DFT results

compound & space group & system & method & remark & result \\
\hline
thermal ALD of ruthenium on Ru(0001) with [RuCl2(CO)3]2 as the precursor, followed by CH3CH2I and then H2 & - & doses: 10 Pa for 2 s then 100 Pa for 10 s then 100 Pa for 10 s, with 5 s purges & a mean-field microkinetic model on optB88-vdW//rev-vdW-DF2 (worse than guessing on published processes) & this model missed its lab check; the model has no sink for the precursor's carbon, so any that stays limits growth; unlimited, CVD-like growth from an endless supply of gas & net growth per cycle (GPC) of Ru at 400 °C 14 atoms/nm² \\
loss of one I atom from adsorbed SiI$_2$CH$_3$ to the Cu(111) surface, leaving SiICH$_3$* and I* & - & - & harmonic transition-state theory on rev-vdW-DF2 & this method missed its lab check on barriers; the saddle is mainly another motion than the bond's breaking; further bonds break past the saddle & 200 °C forward rate constant, log10(k/s⁻¹) 7.3; 300 °C forward rate constant, log10(k/s⁻¹) 8.6; 400 °C forward rate constant, log10(k/s⁻¹) 9.4; common logarithm of the rate constant of the back reaction in s⁻¹ per site, at 300 °C and unit coverages 13.1 \\
amorphous InGaZnO$_4$ generated with a cooling rate of 270 K/ps & - & O atom (bonded to 1 In and 3 Zn; 2.69 Å from the defect) at an O vacancy holding two H (charge +2; as one H on metal and a hydroxyl; the missing O was bonded to 2 In, 1 Ga and 1 Zn; nearest metals Ga at 1.7 Å, Zn at 2.2 Å, In at 2.3 Å, In at 2.3 Å and In at 3.7 Å) & r²SCAN & such values missed their lab check; a learned potential made the glass & ¹⁷O NMR quadrupolar coupling parameter C_Q 3.04 MHz; η (EFG) 0.17 \\
amorphous HfO$_2$ with 6.7 OH/nm² & - & reaction SiPh(OMe)3 → SiPh(OMe)2* + OMe* (SiPh(OMe)3 = trimethoxy(phenyl)silane), 1.19 nm² cell & r2SCAN+rVV10 & not checked against measurements; one patch of a glass that a learned potential made; other bonds change too & ΔE, separated reactants → adsorbed products -1.69 eV \\
zircon (ZrSiO$_4$) & - & (P$_{Si}$ + V$_{Zr}$) complex, charge -3, C2v symmetry, atom: the defect's P, with 4 O as neighbours & r²SCAN & - & largest principal self-force constant with all other atoms frozen 78.8 eV/Å²; on-site force constant along the intermediate principal axis (all other atoms fixed) 64.3 eV/Å²; on-site force constant along the softest direction (all other atoms fixed) 46.1 eV/Å² \\
CH$_3$CHNCH$_3$* → CH$_3$CNCH$_3$* + H* on the Al-terminated θ-CuAl$_2$(001) surface & - & - & RPBE//rev-vdW-DF2 & not checked against measurements & energy change of the surface reaction, each species adsorbed on its own 0.70 eV \\
α-Al$_2$O$_3$ & #167 & Fe$_{i}$, charge 0, spin 1, about S6 symmetry, nucleus: Al with 6 O at 1.87 to 2.05 Å and 1 Fe at 2.13 Å, 2.13 Å from the atom with the most spin, mean of 2 alike & PBEsol on HSE06 geometries & - & ²⁷Al C$_Q$ -10.7 MHz; spin density integrated over the atom's Voronoi cell -0.022 electrons \\
Mo & #229 & Ti_Mo at the 71° mixed 1/2⟨111⟩ dislocation, Burgers vector 1/2⟨111⟩, line along ⟨111⟩, glide plane (110), one defect per 8.1 Å of line & PBEsol & - & bulk value of the shortest Ti bond length 2.72 angstrom; Löwdin partial charge of Ti in bulk material 0.28 e \\